DFT results

| compound | method | remark | result |
|---|---|---|---|
| NbBO4(100) [I41/amd] deposited on GaAs(110) [F-43m] | r²SCAN+rVV10 with HSE06 band edges | - | valence band offset (NbBO4 relative to GaAs) -3.43 eV; conduction band offset (NbBO4 relative to GaAs) -0.429 eV |
| GaN(11-20) [P63mc] deposited on Fe2O3(01-12) [R-3c] | r²SCAN+rVV10 with HSE06 band edges | - | valence band offset (GaN relative to Fe2O3) 0.369 eV; conduction band offset (GaN relative to Fe2O3) 0.125 eV |
| SrMg2N2(0001) [P-3m1] deposited on BeTe(110) [F-43m] | r²SCAN+rVV10 with HSE06 band edges | - | valence band offset (SrMg2N2 relative to BeTe) 1.31 eV; conduction band offset (SrMg2N2 relative to BeTe) 1.87 eV |
| RbErS2(10-14) [R-3m] deposited on GaAs(110) [F-43m], lattice match 3 | r²SCAN+rVV10 with HSE06 band edges | 4f levels left out | valence band offset (RbErS2 relative to GaAs) -1.30 eV; conduction band offset (RbErS2 relative to GaAs) 0.556 eV |
| P63/mmc CaIn2P2(0001) on I4/mmm Li2CN2(101) | r²SCAN+rVV10 with HSE06 band edges | - | valence band offset (CaIn2P2 relative to Li2CN2) 2.78 eV; conduction band offset (CaIn2P2 relative to Li2CN2) -1.00 eV |
| RbLuO2(10-14) [R-3m] deposited on WSe2(0001) [P63/mmc], lattice match 2 | r²SCAN+rVV10 with HSE06 band edges | - | valence band offset (RbLuO2 relative to WSe2) -0.243 eV; conduction band offset (RbLuO2 relative to WSe2) 3.51 eV |
| ZrS2(0001) [P-3m1] deposited on CaTe(100) [Fm-3m] | r²SCAN+rVV10 with HSE06 band edges | - | valence band offset (ZrS2 relative to CaTe) -1.77 eV; conduction band offset (ZrS2 relative to CaTe) -2.12 eV |
| SnSe(010) [Cmcm] deposited on Bi2Te2S(0001) [R-3m] | r²SCAN+rVV10 with HSE06 band edges | - | valence band offset (SnSe relative to Bi2Te2S) 0.808 eV; conduction band offset (SnSe relative to Bi2Te2S) 1.06 eV |